DFT results

We ran r2SCAN+rVV10 on Fr$_{2}$TeCl$_{4}$ in I4/mmm, No. 139 and found that its E$_{f}$ is -1.60 eV/atom.
We ran r2SCAN on GeB$_{2}$S$_{4}$ in Cccm, No. 66 and found that its E$_{f}$ is -0.32 eV/atom.
When Tl$_{5}$LaCl$_{8}$ in I-4, No. 82 is calculated with r2SCAN+rVV10, the E$_{f}$ is -1.69 eV/atom.
When VPt$_{12}$Al$_{3}$ in P4/mmm, No. 123 is calculated with r2SCAN, the E$_{f}$ is -0.69 eV/atom.